We ran DFT-r2SCAN on a (1 0 0) slab of monoclinic Mg₄Ag₂In₅ [P2/m] (half a layer of In termination above In and Mg) and found that its γ_surf is 0.59 J m-2.
When a (0 1 0) slab of monoclinic SrMn(SeO₃)₂ [P2₁/c] (O termination above half a layer of Se, O and SrO) is calculated with r²SCAN+U, the γ_surf is 0.48 J m-2.
When a (1 1 1) slab of cubic SmTl₃ [Pm3̄m] (SmTl₃ termination above SmTl₃) is calculated with DFT-r2SCAN, the γ_surf is 0.60 J m-2.
When a (101̄1) slab of trigonal BaMg₂Bi₂ [P3̄m1] (Mg termination above Bi) is calculated with r²SCAN+rVV10, the γ_surf is 0.46 J m-2.
When a (1 0 0) slab of tetragonal Ca₂Au₂Pb [P4/mbm] (half a layer of Pb termination above Au) is calculated with DFT-r2SCAN, the γ_surf is 0.81 J m-2.
We ran DFT-r2SCAN on a (0 1 1) slab of monoclinic Ir₃Si₅ [P2₁/c] (Si termination above half a layer of Si, half a layer of Ir₄Si₂, Ir, half a layer of Si, Si, Si and IrSi) and found that its γ_surf is 1.85 J m-2.
When the (001) surface of VO2 [P4/ncc] (ending in VO2 over VO2) is calculated with r²SCAN+U, the γ_surf is 1.06 J m-2.
When the (010) surface of CuScW2O8 [P-1] (ending in half a plane of Cu over O) is calculated with DFT-r2SCAN, the γ_surf is 0.52 J m-2.
We ran DFT-r2SCAN on a (1 1 0) slab of orthorhombic Y₅Ge₄ [Cmce] (half a layer of Y termination above Y and Ge) and found that its γ_surf is 1.30 J m-2.
We ran r²SCAN+rVV10 on a (1 1 0) slab of rocksalt cesium hydride [Fm3̄m] (half a layer of CsH termination above CsH) and found that its γ_surf is 0.25 J m-2.
We ran DFT-r2SCAN on a (0 0 1) slab of monoclinic SrV₄O₈ [C2/m] (half a layer of Sr termination above 4 O) and found that its γ_surf is 0.74 J m-2.
We ran DFT-r2SCAN on a (3 1 0) slab of V-phase Sc₂AlSi₂ (Si termination above Sc) and found that its γ_surf is 1.34 J m-2.
We ran DFT-r2SCAN on the (100) surface of Pr2Ni2Cd [P4/mbm] (ending in half a plane of Cd over Ni) and found that its γ_surf is 1.21 J m-2.
We ran DFT-r2SCAN on a (1 0 1) slab of ThCr2Si2-type BaCo₂As₂ (half a layer of Ba termination above Co) and found that its γ_surf is 0.87 J m-2.
We ran DFT-r2SCAN on a (0 0 1) slab of MoSi2-type Hf₂Cu (half a layer of Cu termination above Hf) and found that its γ_surf is 1.89 J m-2.
When a (1 0 3) slab of tetragonal BaZn₂Si₂ [I4/mmm] (Zn termination above Si) is calculated with DFT-r2SCAN, the γ_surf is 0.75 J m-2.
When a (011̄2) slab of rhombohedral Sn₃Te₄ [R3̄m] (half a layer of Te termination above Sn, half a layer of Te and Sn) is calculated with r²SCAN+rVV10, the γ_surf is 0.46 J m-2.
We ran DFT-r2SCAN on a (101̄1) slab of hexagonal WRh₃ [P6₃/mmc] (2 Rh termination above WRh) and found that its γ_surf is 2.96 J m-2.
We ran DFT-r2SCAN on a (0001) slab of hexagonal CoNb₃S₆ [P6₃22] (half a layer of Co termination above 3 S) and found that its γ_surf is 0.58 J m-2.
We ran DFT-r2SCAN on a (0 1 0) slab of B-type scandium oxide [C2/m] (Sc₂O₃ termination above Sc₂O₃) and found that its γ_surf is 1.71 J m-2.
We ran r²SCAN+rVV10 on a (1 1 0) slab of CsCl-type thorium monotelluride (ThTe termination above ThTe) and found that its γ_surf is 1.11 J m-2.
We ran r²SCAN+U on a (1 0 0) slab of triclinic AgFeV₂O₇ [P1̄] (O termination above O and AgFe) and found that its γ_surf is 0.53 J m-2.
When a (1 5 0) slab of orthorhombic LaFeSi₂ [Cmcm] (Fe termination above Si) is calculated with DFT-r2SCAN, the γ_surf is 1.09 J m-2.
We ran DFT-r2SCAN on the (101) surface of ZnBeO2 [I-42d] (ending in half a plane of O over Zn) and found that its γ_surf is 1.76 J m-2.